{"formula": "bare Cu(111)", "case": "reaction [C4H9S]* + TiBr4 → Br* + [C4H9S]TiBr3 at a full inhibitor layer of butanethiol (bound by BuSH → C4H9S* + ½ H2; 6.1 per nm²), 1.48 nm² cell, gas at 10 Pa", "xc": "transition-state theory on rev-vdW-DF2//r²SCAN+rVV10", "remark": "not checked against measurements; an inhibitor lifts off the surface, over an unknown barrier; from a constrained structure, not a true saddle; includes a rearrangement of the surface; the final products' energy is unknown; the top may be a constrained point on the way into the layer; with estimated vibrations", "log10 of the net rate per site in s⁻¹, ignoring competing reactions (250 °C)": -28.2, "log10 of the net rate per site in s⁻¹, ignoring competing reactions (400 °C)": -22.0, "log10 of the net rate per site in s⁻¹, ignoring competing reactions (550 °C)": -18.0}
{"formula": "aminated (001) facet of monoclinic HfO2 with bridge sites occupied by NH2 at 3.8 groups/nm² and OH at 3.8 groups/nm²", "case": "reaction HfCl4 → HfCl3* + Cl*, 1.06 nm² periodic slab, gas held at 10 Pa", "xc": "transition-state theory on rev-vdW-DF2//r²SCAN+rVV10", "remark": "this method missed its lab check on sticking probabilities; a lower path may exist; the product can fall back, so it assumes a further step that takes 1 s; the slab has a lower form; with estimated vibrations", "log10 of the net rate per site in s⁻¹, ignoring competing reactions (150 °C)": -6.8, "log10 of the net rate per site in s⁻¹, ignoring competing reactions (250 °C)": -5.3, "log10 of the net rate per site in s⁻¹, ignoring competing reactions (350 °C)": -4.5, "log10 of the net rate per site in s⁻¹, ignoring competing reactions (450 °C)": -4.6}
{"formula": "amorphous Al2O3 with 7.2 F per nm²", "case": "reaction F* + MoCl5 → Cl* + MoFCl4 at a full inhibitor layer of aniline (bound by aniline → aniline*; 0.9 per nm²), 1.11 nm² cell, gas at 10 Pa", "xc": "transition-state theory on optB88-vdW//r²SCAN+rVV10", "remark": "not checked against measurements; from a constrained structure, not a true saddle; one patch of a glass that a learned potential made; the products lie above the transition state; the slab has a lower form; with estimated vibrations", "log10 of the net rate per site in s⁻¹, ignoring competing reactions (250 °C)": 1.9, "log10 of the net rate per site in s⁻¹, ignoring competing reactions (400 °C)": 1.2, "log10 of the net rate per site in s⁻¹, ignoring competing reactions (550 °C)": 0.7}
{"formula": "clean (100)-oriented TiN surface", "case": "reaction Mo(CO)6 → MoC6O6* (in which its C bonds to the surface's N), 1.16 nm² periodic slab, gas held at 10 Pa", "xc": "transition-state theory on optB88-vdW//r²SCAN+rVV10", "remark": "r2SCAN+rVV10 missed its lab check on sticking probabilities; the product can fall back, so it assumes a further step that takes 1 s; with estimated vibrations", "log10 of the net rate per site in s⁻¹, ignoring competing reactions (150 °C)": -2.9, "log10 of the net rate per site in s⁻¹, ignoring competing reactions (250 °C)": -5.2, "log10 of the net rate per site in s⁻¹, ignoring competing reactions (350 °C)": -6.9, "log10 of the net rate per site in s⁻¹, ignoring competing reactions (450 °C)": -8.1}
{"formula": "SiO2 (amorphous, Si-CH3 surface density 4.1/nm²)", "case": "reaction Mo(PhEt)2 → Mo(PhEt)* + PhEt (Mo(PhEt)2 = bis(ethylbenzene)molybdenum), 1.45 nm² periodic slab, gas held at 10 Pa", "xc": "transition-state theory on HSE06-D3(BJ)//r²SCAN+rVV10", "remark": "r2SCAN+rVV10 missed its lab check on sticking probabilities; a higher saddle may lie on the way; a lower path may exist; an unconfirmed saddle; from a constrained structure, not a true saddle; may include the release of crowding strain; one patch of a glass that a learned potential made; the slab may have a lower form", "log10 of the net rate per site in s⁻¹, ignoring competing reactions (150 °C)": -20.8, "log10 of the net rate per site in s⁻¹, ignoring competing reactions (250 °C)": -15.9, "log10 of the net rate per site in s⁻¹, ignoring competing reactions (350 °C)": -12.6, "log10 of the net rate per site in s⁻¹, ignoring competing reactions (450 °C)": -10.2}
{"formula": "W(110) (clean surface)", "case": "reaction HfCp(NMe2)3 → C11H22HfN3* + H* (by C-H scission; HfCp(NMe2)3 = (cyclopentadienyl)tris(dimethylamido)hafnium) at a full inhibitor layer of (dimethylamino)dimethyl(octyl)silane (bound by SiMe2(nOct)(NMe2) → SiC11H26N* + CH3*; 1.3 per nm²), less one molecule per cell,, 1.48 nm² periodic slab, gas held at 10 Pa", "xc": "transition-state theory on r²SCAN+rVV10", "remark": "not checked against measurements; assumes that the H is carried off; the inhibitors move aside, over an unknown barrier; with estimated vibrations", "log10 of the net rate per site in s⁻¹, ignoring competing reactions (150 °C)": 3.4, "log10 of the net rate per site in s⁻¹, ignoring competing reactions (250 °C)": 4.0, "log10 of the net rate per site in s⁻¹, ignoring competing reactions (350 °C)": 3.9}
{"formula": "Mo(110) (clean surface)", "case": "reaction [C6H13S]* + MoO2Cl2 → Cl* + [C6H13S]MoO2Cl* at a full inhibitor layer of hexanethiol (bound by HexSH → C6H13S* + ½ H2; 5.9 per nm²), less one molecule per cell,, 1.54 nm² periodic slab, gas held at 10 Pa", "xc": "transition-state theory on rev-vdW-DF2//r²SCAN+rVV10", "remark": "not checked against measurements; from a constrained structure, not a true saddle; other bonds change too; the adsorbed precursor is ionized, so this holds only at about one per cell; the reference layer relaxed to a lower form; the top may be a constrained point on the way into the layer; with estimated vibrations", "log10 of the net rate per site in s⁻¹, ignoring competing reactions (250 °C)": -6.1, "log10 of the net rate per site in s⁻¹, ignoring competing reactions (400 °C)": -4.9, "log10 of the net rate per site in s⁻¹, ignoring competing reactions (550 °C)": -4.0}
{"formula": "Ru(0001) (clean surface)", "case": "reaction RuO4 → RuO3* + O* at a full inhibitor layer of benzenethiol (bound by PhSH → C6H5S* + ½ H2; 1.9 per nm²), less one molecule per cell,, 1.57 nm² periodic slab, gas held at 10 Pa", "xc": "transition-state theory on rev-vdW-DF2//r²SCAN+rVV10", "remark": "not checked against measurements; from a constrained structure, not a true saddle; its electronic state is in doubt; with estimated vibrations", "log10 of the net rate per site in s⁻¹, ignoring competing reactions (150 °C)": 4.3, "log10 of the net rate per site in s⁻¹, ignoring competing reactions (250 °C)": 4.3, "log10 of the net rate per site in s⁻¹, ignoring competing reactions (350 °C)": 4.2}